[r²SCAN+rVV10] C3H6WN2O6 [P2_1/m, #11]: average W-site bond length (first coordination sphere) = 1.707 Å